DFT results

formula & space group & experiment & functional & E$_{form}$ [eV atom⁻¹] \\
\hline
AlV4S8 & F-43m & - & r2SCAN+D3 & -1.21 \\
rhombohedral dibismuth tritelluride & - & formation enthalpy -78.24 kJ/mol, or -0.1622 eV/atom (298 K) & PET-OMATPES (a learned potential that was trained on r2SCAN), at its own relaxed structure and not DFT's & -0.29 \\
lutetium(III) nitride (LuN) & #225 & formation enthalpy -339 kJ/mol (rock salt) & r2SCAN & -2.04 \\
skutterudite rhodium triarsenide & - & - & revPBE & -0.38 \\
orthoferrite YbFO & - & - & r2SCAN+rVV10 & -2.65 \\
pyrite-type osmium ditelluride & - & - & AM05 & -0.08 \\
half-Heusler CoZrSb & #216 & - & HSEsol & -0.75 \\
AlB2-type TiB2 & P6/mmm & formation enthalpy -323.8 kJ/mol (298 K) & r2SCAN & -1.12 \\
trisilver phosphate (Ag$_3$PO$_4$) & #218 & formation enthalpy -988.31 kJ/mol & LDA & -1.22 \\
SnGaKSe$_4$ & #23 & - & HSEsol & -0.80 \\
Ruddlesden-Popper distrontium titanate & - & formation enthalpy -2309.2 kJ/mol (298 K) & rev-vdW-DF2 & -3.28 \\
chalcopyrite cadmium tin diphosphide & - & formation enthalpy -89.8 kJ/mol & BEEF-vdW & -0.12 \\